DFT results

HSE predicts that Ti$_{4}$RhPd [P4/mmm] (-2% biaxial strain in the (001) plane) has a volume of 15.4 Å³ per atom. TM gives ZrTaO$_{4}$F [P222$_{1}$] a volume of 13.3 Å³ per atom. r²SCAN predicts that magnesium selenide (MgSe) [P4$_{2}$/mnm] has a volume of 27.4 Å³ per atom. r²SCAN predicts that delafossite PtCoO$_{2}$ (at 15 GPa) has a volume of 9.8 Å³ per atom.